orthorhombic Y2FeSbO7 (space group Imma, No. 74) | r2SCAN+U | F_vib including zero-point energy at 50 K 66 meV atom⁻¹ | F_vib including zero-point energy at 100 K 64 meV atom⁻¹ | F_vib including zero-point energy at 200 K 56 meV atom⁻¹ | F_vib including zero-point energy at 298 K 40 meV atom⁻¹ | F_vib including zero-point energy at 600 K -46 meV atom⁻¹ | F_vib including zero-point energy at 1000 K -215 meV atom⁻¹